DFT results

SbNbTe4 in Pmn21, two-dimensional structure, 2 layers by PBE+D3(BJ) → calculated band gap 0.00 eV